{"compound": "Σ9 (221)[1-10] symmetric tilt grain boundary in face-centred cubic Al with Pb replacing Al at the boundary", "system": "boundary decorated with one Pb atom per 0.48 nm², elongated along its normal at 0 K with the cross-section held fixed, bicrystal cell of 80 sites, smallest width 5.6 Å, interboundary distance 14 Å, strain computed from the undecorated bicrystal's length", "method": "r²SCAN", "remark": "a rearranged structure's, as it gave way in part first, so it may depend much on the loading steps", "distance between the Al-Al neighbours that the load stretches most (at the highest stress) [Å]": 6.52, "radius of the largest void, to the nearest nucleus (at the highest stress) [Å]": 3.4, "largest lateral slip between neighbouring atoms (at the highest stress) [Å]": 2.3}